Computed values

crystal & theory & remark & thermochemical threshold energy at 0 K [eV] \\
\hline
gas-phase ion-pair formation e⁻ + Ta(NtBu)Br2 → TaBr2⁻ + NtBu⁺ (rearranged) + e⁻ & PBE0-D3(BJ)//ωB97X-D3(BJ) & not checked against measurements; a ground state's spin is unsure & 10.47 \\